bare zinc-blende ZnS(110), etch step ClF3(g) → ClF2 (on 1 S and 1 Zn) + F (on 1 Zn) (ClF3 breaking its Cl-F bond), 1.22 nm² cell; r2SCAN+rVV10; F-Cl distance at the transition state (a bond that the reaction breaks) 1.84 Å; lower bound on the transition state's imaginary frequency 89 cm-1